Simulation summary

[r2SCAN+rVV10] tetragonal InZn2CuSe4 [I-4]: B0 = 66 GPa
[r2SCAN] hexagonal Fe3TcZr2 [P6_3/mmc]: B0 = 159 GPa
[r2SCAN+D4] Tb4P3 [R-3m]: B0 = 69 GPa
[LDA] orthorhombic Rh6VTi5 [Immm]: B0 = 232 GPa
[r2SCAN] orthorhombic Ni3Er4Ge [Pmm2]: B0 = 87 GPa
[r2SCAN] monoclinic Mo2Th2C3 [C2/m]: B0 = 163 GPa
[r2SCAN] monoclinic OsCr7N16 [Pm]: B0 = 250 GPa
[r2SCAN] AgMg3Al4(HPO4)4(PO4)4·8H2O [P1]: B0 = 39 GPa
[r2SCAN] InAlSb2 [I-42d]: B0 = 50 GPa
[r2SCAN] tetragonal UCa3N4 [I4/mmm]: B0 = 125 GPa
[r2SCAN] YRu2B2 [Fddd]: B0 = 191 GPa
[r2SCAN] CaPd3V4O12 [Im-3]: B0 = 237 GPa
[r2SCAN] Pt2Al3 [P-3m1]: B0 = 169 GPa
[r2SCAN+rVV10] rhombohedral Co2Sr3O6 [R-3c]: B0 = 138 GPa
[r2SCAN] monoclinic Ir7Co3 [C2/m]: B0 = 304 GPa
[r2SCAN] rhombohedral VTa11N12 [R32]: B0 = 358 GPa